Simulation summary

With PBEsol, we obtain for As3 Ga2 In2 N1 (Pm) ((100) plane strained biaxially by +1%) a d_max from In to its first coordination shell of 2.221 angstrom and a perpendicular strain ε⊥ along the (100) normal of -0.544 %.
With PBEsol, we obtain for Ga1 In1 N2 (Cm) (uniaxially strained by -4.5% along [001]) a d_max from In to its first coordination shell of 2.152 angstrom and a mean transverse strain ε_trans of 1.360 %.